Compound & Symmetry & System & Functional & Remark & Result \\
\hline
ordered In0.75Ga0.25Te0.5Se0.5 & P3m1 & uniaxial [1-100] strain of +1% & PBE+D3(BJ) & - & energy relative to the unstrained cell 0.423 meV/atom; uniaxial stress, positive in tension 0.543 GPa \\
Ba8As4OH2 & I4/mmm & uniaxial [001] strain of +0.5% & SevenNet-0 (machine-learned potential) & - & energy relative to the unstrained cell 0.127 meV/atom; uniaxial stress, positive in tension 0.258 GPa \\
ordered Mg0.75Zn0.25S & Pm-3m & under biaxial strain of -1.5% in the (001) plane & DFT-PBE & - & energy relative to the unstrained cell 4.139 meV/atom; mean in-plane stress, positive in tension -2.649 GPa \\
Ta2NbSbO10 & Pm & uniaxial [100] strain of -1% & DFT-PBE & - & energy relative to the unstrained cell 2.083 meV/atom; uniaxial stress, positive in tension -4.817 GPa \\
Hg4ZnSe5 & R3m & +2% uniaxial strain along [0001] & DFT-PBEsol & - & energy relative to the unstrained cell 2.191 meV/atom; uniaxial stress, positive in tension 1.302 GPa \\
Ba4Bi3 & I-43d & +0.75% biaxial strain in the (111) plane & DFT-PBEsol & - & energy relative to the unstrained cell 0.546 meV/atom; mean in-plane stress, positive in tension 0.307 GPa \\
α-WO3 & P4/nmm & under biaxial strain of +1.6% in the (001) plane & WC & - & energy relative to the unstrained cell 10.22 meV/atom; mean in-plane stress, positive in tension 7.369 GPa \\
B20 MnSi & P213 & -1% biaxial strain in the (001) plane & PET-OMat-S (machine-learned potential) & - & energy relative to the unstrained cell 2.595 meV/atom; mean in-plane stress, positive in tension -3.673 GPa \\
AgCuS & Cmcm & under biaxial strain of +2.25% in the (100) plane & DFT-PBEsol & - & energy relative to the unstrained cell 2.406 meV/atom \\
sphalerite (ZnS) & - & under biaxial strain of +1% in the (001) plane & DFT-PBE & - & energy relative to the unstrained cell 0.637 meV/atom; mean in-plane stress, positive in tension 0.819 GPa \\
cubic MgPb2TeO6 & - & under biaxial strain of +0.5% in the (001) plane & CHGNet 0.3.0 (machine-learned potential) & - & energy relative to the unstrained cell 0.335 meV/atom; mean in-plane stress, positive in tension 0.763 GPa \\
LaYGa2O6 & R32 & +1% uniaxial strain along [0001] & DFT-PBEsol & - & energy relative to the unstrained cell 0.784 meV/atom; uniaxial stress, positive in tension 2.433 GPa \\
cubic perovskite PbGeO3 & - & uniaxial [001] strain of -1% & SCAN & - & energy relative to the unstrained cell 0.937 meV/atom; uniaxial stress, positive in tension -2.514 GPa \\
α-PbO2-type SnO2 & - & uniaxial [100] strain of -1.5% & DFT-PBEsol & - & energy relative to the unstrained cell 1.174 meV/atom; uniaxial stress, positive in tension -1.967 GPa \\
pilsenite (Bi4Te3) & R-3m & +3% biaxial strain in the (0001) plane & DFT (LDA) & - & energy relative to the unstrained cell 11.94 meV/atom; mean in-plane stress, positive in tension 1.867 GPa \\
PdPt3SiGe3 & Pm & +1.6% (010) biaxial strain, out-of-plane dimension fixed & SevenNet-l3i5 (machine-learned potential) & - & energy relative to the unstrained cell 7.541 meV/atom; mean in-plane stress, positive in tension 4.395 GPa \\
ordered BaZr0.5Ti0.5O3 & P4/mmm & under biaxial strain of +1.2% in the (001) plane & DFT-PBE & doubtful: it includes the strain energy of another functional's geometry & energy relative to the unstrained cell -5.733 meV/atom \\
PtNiAgCu5 & Pmm2 & uniaxial [001] strain of -0.75% & SevenNet-0 (machine-learned potential) & - & energy relative to the unstrained cell 0.185 meV/atom; uniaxial stress, positive in tension -0.601 GPa \\
TiGeO4 & P-421m & under biaxial strain of -0.75% in the (001) plane & DFT-r2SCAN & - & energy relative to the unstrained cell 1.572 meV/atom; mean in-plane stress, positive in tension -2.995 GPa \\
SnSSe & Cm & +2.4% biaxial strain in the (100) plane, other dimensions held & PET-OMAD-S+D3(BJ) (machine-learned potential) & - & energy relative to the unstrained cell 9.412 meV/atom; mean in-plane stress, positive in tension 2.635 GPa \\
GeBi2Te4 & - & two-dimensional structure, under an in-plane biaxial strain of -1.6% & MACE-MPA-0 (machine-learned potential) & - & energy relative to the unstrained cell 3.363 meV/atom; mean in-plane stress, positive in tension -1.458 N/m \\
ordered YSc0.5In0.5N2 & P2/m & -1.5% (010) biaxial strain, out-of-plane dimension fixed & DFT-PBEsol & - & energy relative to the unstrained cell 8.509 meV/atom; mean in-plane stress, positive in tension -6.942 GPa \\
Cu12Sn3Sb & Pmm2 & under biaxial strain of -1.5% in the (001) plane & DFT-r2SCAN & doubtful & energy relative to the unstrained cell 3.393 meV/atom \\
ordered Mg0.25Cd0.125Zn0.625Se & R3m & under biaxial strain of -3% in the (0001) plane & CHGNet 0.3.0 (machine-learned potential) & - & energy relative to the unstrained cell 9.148 meV/atom; mean in-plane stress, positive in tension -2.036 GPa \\
Zr3GeO8 & I-42m & under biaxial strain of +1.6% in the (001) plane & DFT (LDA) & - & energy relative to the unstrained cell 8.592 meV/atom; mean in-plane stress, positive in tension 8.041 GPa \\
ordered In0.5Ga0.25Al0.25N & Cm & under biaxial strain of +1.6% in the (001) plane & PET-OMat-S (machine-learned potential) & - & energy relative to the unstrained cell 5.404 meV/atom; mean in-plane stress, positive in tension 3.974 GPa \\
CoAl3 & P4/mmm & under biaxial strain of +2.4% in the (001) plane & PET-OMat-S (machine-learned potential) & - & energy relative to the unstrained cell 12.31 meV/atom; mean in-plane stress, positive in tension 4.368 GPa \\
ordered ZrSe1.5S0.5 & - & two-dimensional structure, under an in-plane biaxial strain of -1.5% & DFT (LDA) & - & energy relative to the unstrained cell 5.105 meV/atom; mean in-plane stress, positive in tension -1.436 N/m \\
RuCoPdSi6 & I4mm & +3.6% (110) biaxial strain, out-of-plane dimension fixed & PET-OMat-S (machine-learned potential) & - & energy relative to the unstrained cell 33.86 meV/atom; mean in-plane stress, positive in tension 9.364 GPa \\
Pb4SSeTe2 & R3m & +2% biaxial strain in the (0001) plane & GFN1-xTB (tight binding) & - & energy relative to the unstrained cell 5.096 meV/atom; mean in-plane stress, positive in tension 1.520 GPa \\
ordered Co2Hf0.5Zr0.5Si2 & C2/m & +1.5% (100) biaxial strain, out-of-plane dimension fixed & PET-OMAD-S (machine-learned potential) & - & energy relative to the unstrained cell 7.568 meV/atom; mean in-plane stress, positive in tension 5.957 GPa \\
MnFeNi2 & P4/mmm & -3% (001) biaxial strain, out-of-plane dimension fixed & DFT-PBEsol & doubtful & energy relative to the unstrained cell 29.80 meV/atom \\